| crystal | symmetry | system | method | remark | result | measured |
|---|---|---|---|---|---|---|
| Pd (palladium) | - | - | DFT (PBEsol) | - | bulk modulus K 204 GPa | bulk modulus = 195 GPa |
| Ge3Si5C4 | Pm | -1.6% biaxial strain in the (100) plane | r2SCAN meta-GGA | - | mean atomic volume 13.3 Å^3/atom | - |
| monoclinic Zr3TiO6Se2 | Pm | at 3 gigapascals | DFT (PBE) | - | hole conductivity effective mass (directional harmonic mean) 0.585 mₑ | - |
| trigonal ordered AlP0.5As0.5 | P3m1 | -3% [0001] uniaxial strain | DFT (PBEsol) | - | lowest zone-center optical phonon frequency (negative if imaginary) 75.88 cm^-1; average high-frequency dielectric constant 8.952 | - |
| Sn | I4/mmm | - | r2SCAN meta-GGA | - | bulk modulus K 39 GPa | Sn (β, I41/amd): bulk modulus = 58.2 GPa (293 K) |
| trigonal SnSSe | P3m1 | P3m1 ordering, 10% unlike pairs | rev-vdW-DF2 | - | mean atomic volume 24.6 Å^3/atom | - |
| monoclinic Si6C5Ge | Cm | +0.8% [001] uniaxial strain | DFT (PBEsol) | - | distance from carbon to the furthest atom in its first coordination sphere 2.016 Å; average lateral strain -0.221 % | - |
| orthorhombic RuCuAl2 | Cmmm | (100)-plane biaxial strain: -0.5% | DFT (PBEsol) | - | distance from ruthenium to the furthest atom in its first coordination sphere 3.035 Å; strain along the (100) plane normal 0.652 % | - |
| cubic FeS (iron(II) sulfide) | Fm-3m | - | LDA (VWN) | not the ground state | average DOS within approximately ±0.2 eV of the Fermi level 1.523 states/eV per atom; avg. Fermi velocity v_F 2.962 10⁵ m/s; spin polarization near E_F -63.56 %; largest local magnetic moment (spin contribution) 2.330 Bohr magnetons | FeS (hexagonal): ordered moment = 4 μB (for Fe, neutron diffraction) |
| InVO3 | R3c | - | DFT (PBEsol) | - | total magnetic moment per atom 0.39 μ_B/atom | - |
| monoclinic TaW2MoP4 | Cm | (001)-plane biaxial strain: +0.8% | PET-OMAD-S (machine-learned potential) | - | mean atomic volume 14.6 Å^3/atom | - |
| WMo2S6 | Cm | +1.5% uniaxial strain along [010] | MACE-MPA-0+D3(BJ) (machine-learned potential) | - | mean atomic volume 17.8 Å^3/atom | - |
| tetragonal Ba3TaTi2O9 | P4/mmm | -4.5% [100] uniaxial strain, lateral dimensions fixed | revPBE | - | total magnetic moment per atom 0.00 μ_B/atom | - |
| GeSb2Se2Te2 | - | sheet, +2.25% uniaxial strain along a shortest lattice vector | DFT (PBEsol) | - | strain-induced change in total energy 2.504 meV/atom; uniaxial stress (tension positive) 1.856 N/m | - |
| orthorhombic ScPb2TaO6 | Pmm2 | (001)-plane biaxial strain: +0.5% | HSE06 hybrid DFT | - | calculated direct band gap 3.836 eV | - |
| tetragonal ordered Hf0.25Ti0.75O2 | P-4m2 | +6.75% [110]/[001] shear strain | GFN1-xTB (tight binding) | doubtful: the cells may differ in a second way, such as a distortion that only some of them made, so their differences needn't come from the stated change | strain-induced change in total energy -4.873 meV/atom | - |
| FeSe | - | sheet | DFT (PBEsol) | doubtful: the cells may be in different spin or electronic states, so their differences needn't come from the stated change | average nearest-neighbor distance 2.277 Å; out-of-plane distance between the outermost atoms 2.764 Å; unit-cell edge length a 3.618 Å; avg. NN distance at the Se site (4 neighbors) 2.277 Å | - |
| trigonal LaLuO3 (lanthanum lutetium oxide) | P3m1 | - | DFT (PBEsol) | - | lowest zone-center optical phonon frequency (negative if imaginary) 99.60 cm^-1; average high-frequency dielectric constant 4.774; zero-frequency electronic refractive index (directional average) 2.185; Δn (n_e − n_o) -0.032 | - |
| WSeTe | - | two-dimensional structure | r2SCAN meta-GGA | doubtful | electron affinity (EA) 3.10 eV | - |
| trigonal CoZn4O5 | P3m1 | - | r2SCAN meta-GGA | - | largest local magnetic moment (spin contribution) 2.650 Bohr magnetons | - |
| Ba2H3NO6 | P-62m | +3.6% biaxial strain in the (0001) plane, other dimensions held | DFT (PBEsol) | without LO-TO splitting | ω_max(Γ) 3645 cm^-1 | - |
| defect chalcopyrite CdGa2Se4 | I-4 | - | DFT (PBEsol) | - | density 5.334 g/cm3; average nearest-neighbor distance 2.452 Å; unit-cell edge length a 5.725 Å; c 10.78 Å; avg. NN distance at the Se site (3 neighbors) 2.493 Å | density = 5.32 g/cm³ (defect chalcopyrite), a = 5.73 Å (thiogallate type (defect chalcopyrite)) |
| PtMn | R-3m | - | DFT (PBEsol) | not the ground state | bulk modulus K 177 GPa | - |
| ScAlO3 | - | sheet | HSE06 hybrid DFT | - | calculated electronic band gap 3.76 eV | - |